monoclinic Sr3Li4Si2N6 (C2/m) by r2SCAN+rVV10 → K_0 101 GPa
tetragonal Y2SiS (I41/amd) by r2SCAN → K_0 79 GPa
orthorhombic VOCl (Pmmn) by r2SCAN+rVV10 → D_calc 3.49 g/cc, energy relative to competing phases -3 meV atom⁻¹, cohesive energy 5.30 eV atom⁻¹ [measured: density 3340 kg/m³, or 3.34 g/cm³ (298 K)]
orthorhombic MgGeN2, neutral magnesium monovacancy by r2SCAN → ΔM_tot per vacancy 2 μ_B
rhombohedral GeAs2Se4 (R-3m), gallium-for-arsenic substitution by the study of a defect (r2SCAN+rVV10, against HSE06's band edges) → formation energy of the defect with the Fermi level at mid-gap, under growth conditions that favour it 0.19 eV, defect formation energy at mid-gap on the lowest-energy site under the most favorable growth conditions 0.19 eV
rhombohedral HfMgO3 (R3c) by r2SCAN+rVV10 → mean atomic volume 11.3 Å3/atom
tetragonal AlLiSe2 (I-42d) by r2SCAN+rVV10 → modulus of elasticity in shear 20 GPa, E 51 GPa
monoclinic Al3YN4 (Cm) by HSE06 → calculated direct gap E_g^dir 4.28 eV
ThWGe2 (Pnma), (103) surface by r2SCAN+rVV10 → work function φ 4.03 eV
monoclinic PbGe2As3 (C2/m) by optB86b-vdW → energy barrier for interlayer sliding 6.24 meV Å⁻², sliding barrier ΔE_slide (larger value if there are two inequivalent gaps) 6.24 meV Å⁻²
trigonal MgY2S3 (P-3m1), neutral sulfur monovacancy, S-rich by r2SCAN → defect formation energy 4.72 eV
monoclinic Al4CaSrO8 (P21) by r2SCAN → D_calc 3.23 g/cc, energy relative to competing phases 13 meV atom⁻¹, cohesive energy 6.24 eV atom⁻¹
monoclinic Pb2Rb2Te3 (C2/c) by HSE06 → calculated bandgap 1.08 eV
hexagonal Ni3GeTe2 (P63/mmc) by r2SCAN+rVV10 → net magnetic moment μ 0.00 μB per atom
trigonal Sc6O (P-31m) by PBEsol → D_calc 3.37 g/cc, energy relative to competing phases 21 meV atom⁻¹, total DOS at the Fermi energy 1.47 per eV per atom
Ta3V7Si6 (Cm) by PBEsol → enthalpy of formation -0.63 eV atom⁻¹
Hf3C2N (P-3m1) by PBEsol → mean atomic volume 12.0 Å3/atom
tetragonal Al8Cu4Dy (100) surface (I4/mmm) by r2SCAN (remark: on the Al side of (100), next to Al and Cu) → r2SCAN H2(g) dissociative chemisorption barrier 0.479 eV, E_ads(dissociated H2, adjacent fragments, r2SCAN) -0.43 eV, transition-state energy E_TS for dissociative adsorption of H2 (r²SCAN) 0.48 eV
orthorhombic FeDy2AsO7 (Imma) by r2SCAN+U → modulus of elasticity in shear 111 GPa, E 282 GPa
WPt2 (Immm), (013) surface by r2SCAN → E_surf 2.53 J m⁻²
Ca2HoTaO6 (P21/c) by r2SCAN → elongation of the Wulff polyhedron 1.03, flatness of the equilibrium crystal shape 1.02, proportion of the equilibrium particle surface occupied by the dominant facet type 22 %, average surface energy γ_avg of the Wulff particle 1.32 J m⁻², energy of formation of a 5 nm nanocrystal -3.357 eV atom⁻¹, sphericity Ψ of the equilibrium particle shape 0.94
monoclinic PtCuTe4 (P2/m) by r2SCAN → net magnetic moment μ 0.00 μB per atom
CoScTe (F-43m) by r2SCAN+rVV10 → K_0 125 GPa
hexagonal TaNaSe2 (0001) surface (P63/mmc) by r2SCAN → O adsorption energy (r2SCAN) 1.282 eV